DFT results

| compound | space group | theory | remark | result |
|---|---|---|---|---|
| TaCoPtAl | Pmma | WC | doubtful: the average over energy may be far from the value at the Fermi level itself, and can even change the other way | electronic density of states near the Fermi level (within about 0.4 eV) 0.780 states/eV per atom |
| tetragonal PdTa | P4/nmm, #129 | DFT-r2SCAN | - | formation energy -0.38 eV/atom |